Simulation summary

SiGe3C4 (P-43m, No. 215); DFT-LDA; E_mix (ref. SiC and GeC, both F-43m) 4.245 meV atom⁻¹